First-principles data

[optB88-vdW on rev-vdW-DF2 geometries] (111) face of bare platinum, ordered monolayer of the thiol C11H24S (R-SH → RS* + ½ H2, R = undecyl), molecules packed at 4.28 per nm², 2 to a cell (remark: not checked against measurements): reaction energy per molecule relative to the uncoated surface and gas-phase molecules (negative = favorable) = -2.68 eV
[PBE0-D3(BJ)//ωB97X-D3(BJ)] gas-phase dissociative electron attachment e⁻ + ZrH(NHMe)3 → ZrH(NHMe)2 + NHMe⁻ (remark: not checked against measurements): 0 K thermochemical threshold energy = 3.68 eV
[dielectric-dependent r2SCAN hybrid on r2SCAN geometries] Si [Fd-3m], Fe on Si's site at the Frank partial of interstitial type, Burgers vector 1/3⟨111⟩, line along ⟨110⟩, fault plane (111), core structure: 5/7 ring, with every atom fourfold, one defect per 15.4 Å of line (remark: the same calculation in r2SCAN missed its lab check): E_b to the dislocation (E_b > 0 attractive), E_F at midgap, q_core = 0, q_bulk = -1 = 1.55 eV
[HSE06] wurtzite ZnO [P63mc], Cu on Zn's site next to interstitial Li, in its lowest form at each charge (remark: not checked against measurements): ΔE^f (q = 0, hydrostatic, ΔV/V_0 = -1.5%) = 114 meV, ΔE^f (q = 0, hydrostatic, ΔV/V_0 = +1.5%) = -116 meV, strain-induced shift in formation energy under -2% in-plane biaxial strain on (001), charge state q = 0 = 74 meV, strain-induced shift in formation energy under +2% in-plane biaxial strain on (001), charge state q = 0 = -132 meV, ΔE_form (-1% strain, uniaxial stress ∥ [100], q = 0, most stable orientation) = 3 meV, ΔE_form (+1% strain, uniaxial stress ∥ [100], q = 0, most stable orientation) = -20 meV